DFT results

According to DFT-r2SCAN, selenium on a lattice site (SeGe) in diamond-cubic germanium (Fd-3m) has a number of unpaired electrons per defect of charge +2 of 0.0, a number of unpaired electrons per defect of charge +1 of 1, a number of unpaired electrons per defect of charge 0 of 0.0 and a m_loc(Se), q = +1, PAW-sphere projection of 0.08 μB.
According to DFT-r2SCAN, a substitutional tungsten impurity at the hafnium site (WHf) in hafnium zirconate (P21) (ordered phase of the alloy) (remark: the spin is unsure) has a number of unpaired electrons per defect of charge -4 of 0.0, a m_loc(W), q = +1, PAW-sphere projection of 0.84 μB, a m_loc(W), q = 0, PAW-sphere projection of 1.66 μB, a m_loc(W), q = -1, PAW-sphere projection of 2.36 μB, a m_loc(W), q = -2, PAW-sphere projection of 1.62 μB and a m_loc(W), q = -3, PAW-sphere projection of 0.89 μB.